At the r2SCAN ΔSCF level, an In atom (neighbours O at 2.06, 2.12, 2.15 and 2.17 Å; H at 1.82 Å; nearest metal Zn at 2.95 Å; 1.82 Å from the defect) at interstitial H (charge -1; as H on metal; nearest metals In at 1.8 Å, Ga at 2.7 Å, Ga at 2.7 Å, Zn at 2.8 Å and Zn at 2.9 Å) in amorphous In-Ga-Zn oxide (In:Ga:Zn = 1:3:2) (remark: not checked against measurements; a learned potential made the glass; usually not the lowest form at this charge; without the cell's charged background, about 0.2 eV higher per unit of positive charge) shows an In 3d core-level binding energy shift relative to the In average in the defect-free film of -0.56 eV. According to LAK ΔSCF on r2SCAN geometries, an In atom (with a share of the trapped electrons; neighbours O at 2.13, 2.19, 2.20 and 2.51 Å; nearest metal Zn at 2.75 Å; 3.85 Å from the defect) at an O vacancy holding one H (charge -1; as H on metal; the missing O was bonded to 1 Ga and 2 Zn; nearest metals Ga at 1.7 Å, Zn at 1.9 Å, Zn at 2.1 Å, Ga at 3.2 Å and Ga at 3.6 Å) in amorphous InGaZnO4 (remark: not checked against measurements; a learned potential made the glass; it may ionize in a larger cell; metals trap two of the electrons, and in HSE06 such forms are almost never as stable as charge +1; without the cell's charged background, about 0.2 eV higher per unit of positive charge) has an In 3d core-level binding energy shift relative to the In average in the defect-free film of -0.82 eV. At the HSE06 ΔSCF on r2SCAN geometries level, the nearest metal to an H on metal at interstitial H (charge -1) in a-In-Ga-O (cation ratio In:Ga = 3:1) (remark: not checked against measurements; a learned potential made the glass; without the cell's charged background, about 0.2 eV higher per unit of positive charge; some sites aren't minima in HSE06; some sites include a lasting rearrangement of the glass; most sites probably have a lower form) shows an In 3d ⟨ΔE_b⟩ over 13 In sites (zero at the mean In binding energy of the film without defects) of -0.30 eV, a lower end of the range of In 3d binding-energy shifts ΔE_b at 13 In sites (zero at the In mean of the film without defects) of -0.61 eV, a shift in In 3d core-electron binding energy (ΔCEBE) from the In average of the film without defects, maximum of 13 indium sites of 0.12 eV, an average In 3d BE shift for the 4 sites with 4 O and 1 H nearest neighbors (vs. the In mean in the defect-free film) of -0.04 eV and an average In 3d BE shift for the 8 sites with 5 O and 1 H nearest neighbors (vs. the In mean in the defect-free film) of -0.43 eV. At the HSE06 ΔSCF on r2SCAN geometries level, Bi on In's site in bixbyite In2O3 (space group Ia-3) (charge +2, on the In site with 6 O at 2.18 Å, atom: In with 6 O at 2.10 to 2.30 Å, 3.4 Å from the defect) (remark: such values missed their lab check, which had only other elements) shows an In 3d binding energy shift with respect to the corresponding site in the pristine bulk of 0.86 eV and a ΔE_B(In 3d) relative to the perfect-crystal In site average of 0.87 eV. At the LAK ΔSCF on r2SCAN geometries level, an In atom (neighbours O at 2.06, 2.16, 2.17 and 2.21 Å; H at 1.78 Å; nearest metal Zn at 3.09 Å; 1.78 Å from the defect) at interstitial H (charge -1; as H on metal; nearest metals In at 1.8 Å, In at 2.3 Å, Zn at 2.4 Å, Zn at 3.0 Å and Zn at 3.1 Å) in amorphous In-Ga-Zn-O (In:Ga:Zn = 2:1:1) (remark: not checked against measurements; a learned potential made the glass; usually not the lowest form at this charge; without the cell's charged background, about 0.2 eV higher per unit of positive charge) shows an In 3d core-level binding energy shift relative to the In average in the defect-free film of -0.09 eV. According to LAK ΔSCF on r2SCAN geometries, an In atom (with a share of the trapped electrons; neighbours O at 2.11, 2.13 and 2.18 Å; nearest metal In at 2.87 Å; 6.32 Å from the defect) at interstitial H (charge -1; as a hydroxyl; nearest metals Ga at 2.6 Å, In at 2.6 Å, Ga at 2.6 Å, In at 2.7 Å and Ga at 3.1 Å) in amorphous In-Ga-Zn-O (In:Ga:Zn = 2:2:1) (remark: not checked against measurements; a learned potential made the glass; it may ionize in a larger cell; metals trap two of the electrons, and in HSE06 such forms are almost never as stable as charge +1; without the cell's charged background, about 0.2 eV higher per unit of positive charge) has an In 3d core-level binding energy shift relative to the In average in the defect-free film of -0.70 eV. According to HSE06 ΔSCF on r2SCAN geometries, an In atom (with a share of the trapped electrons; neighbours O at 2.01, 2.10 and 2.22 Å; nearest metal Ga at 2.49 Å; 2.19 Å from the defect) at an O vacancy (charge 0; the missing O was bonded to 1 In and 2 Ga; nearest metals Ga at 1.6 Å, Ga at 1.8 Å, In at 2.2 Å, Ga at 3.2 Å and Ga at 3.5 Å) in a-In-Ga-O (cation ratio In:Ga = 1:2) (remark: not checked against measurements; a learned potential made the glass) has an In 3d core-level binding energy shift relative to the In average in the defect-free film of -0.28 eV. According to HSE06 ΔSCF on r2SCAN geometries, an In atom (neighbours O at 2.12, 2.15, 2.17, 2.17, 2.32 and 2.32 Å; nearest metal In at 2.95 Å) in amorphous In-Ga-Zn-O (In:Ga:Zn = 5:1:6) (pristine, quenched model 3) (remark: not checked against measurements; a learned potential made the glass) has an In 3d core-level binding energy shift relative to the In average in the defect-free film of 0.02 eV. According to HSE06 ΔSCF on r2SCAN geometries, an In atom (with a share of the trapped electrons; neighbours O at 2.16, 2.20, 2.30 and 2.37 Å; nearest metal In at 2.81 Å; 4.07 Å from the defect) at interstitial H (charge -1; as a hydroxyl; nearest metals In at 2.6 Å, In at 2.7 Å, In at 3.0 Å, In at 3.0 Å and In at 3.1 Å) in amorphous In-Ga-Zn-O (In:Ga:Zn = 3:1:2) (remark: not checked against measurements; a learned potential made the glass; the structure isn't a minimum in HSE06; it may ionize in a larger cell; metals trap two of the electrons, and in HSE06 such forms are almost never as stable as charge +1; includes a lasting rearrangement of the glass; without the cell's charged background, about 0.2 eV higher per unit of positive charge) has an In 3d core-level binding energy shift relative to the In average in the defect-free film of -0.56 eV. According to LAK ΔSCF on r2SCAN geometries, an In atom (neighbours O at 2.05, 2.12, 2.15, 2.17 and 2.25 Å; nearest metal Zn at 3.12 Å) in amorphous In-Ga-Zn oxide (In:Ga:Zn = 4:2:3) (defect-free, quenched sample 6) (remark: not checked against measurements; a learned potential made the glass) has an In 3d core-level binding energy shift relative to the In average in the defect-free film of 0.14 eV. At the LAK ΔSCF on r2SCAN geometries level, the nearest metal to an H on metal at interstitial H (charge -1) in a-In-Zn-O (cation ratio In:Zn = 2:1) (remark: not checked against measurements; a learned potential made the glass; without the cell's charged background, about 0.2 eV higher per unit of positive charge; some sites aren't minima in HSE06; most sites probably have a lower form) shows an In 3d ⟨ΔE_b⟩ over 4 In sites (zero at the mean In binding energy of the film without defects) of -0.04 eV, a lower end of the range of In 3d binding-energy shifts ΔE_b at 4 In sites (zero at the In mean of the film without defects) of -0.19 eV and a shift in In 3d core-electron binding energy (ΔCEBE) from the In average of the film without defects, maximum of 4 indium sites of 0.21 eV. At the HSE06 ΔSCF on r2SCAN geometries level, an In atom (with a share of the trapped electrons; neighbours O at 2.10, 2.27 and 2.35 Å; H at 2.28 Å; nearest metal In at 2.92 Å; 1.86 Å from the defect) at an O vacancy holding one H (charge -1; as H on metal; the missing O was bonded to 4 In; nearest metals In at 1.9 Å, In at 2.1 Å, In at 2.3 Å, In at 2.6 Å and Zn at 3.1 Å) in a-In-Zn-O (cation ratio In:Zn = 1:1) (remark: not checked against measurements; a learned potential made the glass; it may ionize in a larger cell; metals trap two of the electrons, and in HSE06 such forms are almost never as stable as charge +1; without the cell's charged background, about 0.2 eV higher per unit of positive charge) shows an In 3d core-level binding energy shift relative to the In average in the defect-free film of -0.41 eV.